Calculated properties

When monoclinic Sc2VTe5 (C2/m, no. 12) is calculated with r²SCAN+rVV10, the ρ is 5.65 g/cc, the energy relative to competing phases is 102 meV atom⁻¹, the crystal binding energy relative to isolated atoms is 4.24 eV per atom and the N(E_F) is 0.36 per eV per atom.
When monoclinic MnWO4(SeO3) (P21/c, no. 14) is calculated with r²SCAN+U+rVV10, the largest atomic magnetic moment is 2.56 Bohr magnetons, the magnetisation μ_0M is 0.00 T and the min(E_non-FM) − E_FM is -5 meV per magnetic atom.